Simulation summary

1. MnAlB4 in P6/mmm, transition: Néel: r2SCAN ΔE (magnetically ordered → spin-disordered) 174 meV per spin, fraction of the local moment magnitude retained in the spin-disordered state 101 %, pressure change on spin disordering 1.2 GPa